DFT results

ZrSn<sub>2</sub>Se<sub>6</sub> (R-3, no. 148) by r²SCAN+rVV10 (remark: doubtful: it includes the strain energy of another functional's geometry) -> ΔE<sub>f</sub> -0.76 eV per atom
AgRb<sub>3</sub>Te (P6<sub>3</sub>/m, no. 176) by r²SCAN -> ΔE<sub>f</sub> -0.67 eV per atom
Pd<sub>4</sub>PtNiMg<sub>6</sub> (I4/mmm, no. 139) by GGA-PBEsol -> ΔE<sub>f</sub> -0.62 eV per atom
AgLaCaTe<sub>3</sub> (P2<sub>1</sub>/m, no. 11) by PET-OMat-S (machine-learned potential) -> ΔE<sub>f</sub> -1.25 eV per atom
GaInZrY (P4mm, no. 99) by HSE (remark: doubtful: it includes the strain energy of another functional's geometry) -> ΔE<sub>f</sub> -0.52 eV per atom
RbCl<sub>2</sub>F (P4/mmm, no. 123) by HSE -> ΔE<sub>f</sub> -1.40 eV per atom
MgBa<sub>2</sub>Se<sub>2</sub>Cl<sub>2</sub> (I4/mmm, no. 139) by PET-OMAD-S (machine-learned potential) -> ΔE<sub>f</sub> -1.97 eV per atom
Ni<sub>4</sub>CaO<sub>8</sub> (R-3m, no. 166) by HSE -> ΔE<sub>f</sub> -1.27 eV per atom
ScRhTe (F-43m) by RPA@r²SCAN -> ΔE<sub>f</sub> -1.13 eV per atom
ZrVB4 (Immm) by HSE -> ΔE<sub>f</sub> -0.85 eV per atom
VMoWC<sub>3</sub> (P-6, no. 174) by RPA@r²SCAN -> ΔE<sub>f</sub> -0.14 eV per atom
TiHf<sub>2</sub>Se<sub>4</sub>S<sub>2</sub> (C2/m, no. 12) by rVV10 -> ΔE<sub>f</sub> -1.34 eV per atom
Sc<sub>2</sub>KF<sub>7</sub> (Cmmm, no. 65) by PET-MAD-S 1.6 (machine-learned potential) -> ΔE<sub>f</sub> -4.09 eV per atom
AlInCa (P-62m, no. 189) by LDA -> ΔE<sub>f</sub> -0.36 eV per atom
LiCaBO<sub>3</sub> (lithium calcium borate) (P-1, no. 2) by MACE-MPA-0+D3(BJ) (machine-learned potential) -> ΔE<sub>f</sub> -2.86 eV per atom
Sn<sub>2</sub>Ni (I4/mcm, no. 140) by PET-OMat-S (machine-learned potential) -> ΔE<sub>f</sub> -0.14 eV per atom
ReTiS<sub>2</sub>Te<sub>2</sub> (P3m1, no. 156) by LDA (remark: doubtful: it includes the strain energy of another functional's geometry) -> ΔE<sub>f</sub> -0.53 eV per atom
MnSr<sub>2</sub>I<sub>6</sub> (P-31m, no. 162) by rVV10 -> ΔE<sub>f</sub> -1.59 eV per atom
CaY4Se7 (Cm) by LDA -> ΔE<sub>f</sub> -1.96 eV per atom
TaNb2HfC4 (P3m1) by r²SCAN -> ΔE<sub>f</sub> -0.33 eV per atom
AuPd<sub>2</sub>Sc (P4/mmm, no. 123) by r²SCAN -> ΔE<sub>f</sub> -0.88 eV per atom
ZrTl<sub>2</sub>Br<sub>6</sub> (R-3, no. 148) by rVV10 -> ΔE<sub>f</sub> -1.47 eV per atom
FeTi<sub>2</sub>H<sub>2</sub> (I4/mmm, no. 139) by SevenNet-l3i5 (machine-learned potential) -> ΔE<sub>f</sub> -0.36 eV per atom
GaAlNb<sub>2</sub>Zr<sub>2</sub> (Cmcm, no. 63) by r²SCAN+SOC -> ΔE<sub>f</sub> -0.43 eV per atom